Q: What does HSE06@PBE give for the (0001) surface of α-quartz SiO2 (P3221) (7.3 Å film)?
A: The IP is 9.87 eV.
Measurements on SiO2 (amorphous) find an ionisation energy of 9.4 eV.